At the r²SCAN level, Ti segregated at the Σ9 (221)[11̄0] symmetric tilt grain boundary in fcc Cu (one solute atom per 0.77 nm²) (remark: not checked against measurements) shows a free-surface segregation energy, ΔE_seg^FS, relative to substitutional solute in bulk Cu, for the lowest-energy site on either fracture surface (negative = segregation favored) of -0.27 eV.